Calculated properties

formula	space group	functional	result
YFrTe2	P63/mmc	PET-MAD-S 1.6 (machine-learned potential)	lowest optical phonon at the zone centre (negative if imaginary) 24.32 cm⁻¹
Ba2Ge3Sn	Pmm2	PET-OMat-S (machine-learned potential)	bulk modulus 35 GPa